Simulation summary

Crystal  Space group  Case  Method  Remark  Fermi-contact hyperfine coupling a for silicon-29 [MHz]  ²⁹Si anisotropic HFCC A_aniso (A∥ = A_iso + 2A_aniso) [MHz]
diamond cubic Si  -  S-S pair (S_Si–S_Si), charge +1, spin 1/2, about D3d symmetry, nucleus: Si with 4 Si at 2.35 to 2.36 Å, 4.47 Å from the atom with the most spin, mean of 6 alike  DD-PBE0 on HSE06 geometries  probably depends on the cell's size; sensitive to the k-mesh; rough, as it's sensitive to the k-mesh; the isotropic part lacks core polarization  -9.08  0.04
4H-SiC  -  substitutional vanadium on the Si site neighboring a C vacancy defect, 4H polytype, charge -2, spin 1/2, on the hexagonal site of C and the quasi-cubic site of Si, about Cs symmetry, nucleus: Si with 4 C at 1.85 to 1.90 Å, 2.99 Å from the atom with the most spin, mean of 2 alike  r²SCAN on HSE06 geometries  the isotropic part lacks core polarization  -24.4  -0.85
beta-Si3N4  P63/m  Re on Si's site, charge +1, spin 1, about Cs symmetry, nucleus: Si with 4 N at 1.71 to 1.75 Å, 3.15 Å from the atom with the most spin  DD-PBE0 on HSE06 geometries  the isotropic part lacks core polarization  -9.80  -1.26
HfSiO4  I41/amd  La on Hf's site next to Si on Hf's site, charge -2, spin 1/2, about C1 symmetry, nucleus: Si with 3 O at 1.71 to 1.77 Å, part of the defect and with the most spin  DD-PBE0 on HSE06 geometries  the isotropic part lacks core polarization  -2490  -52.0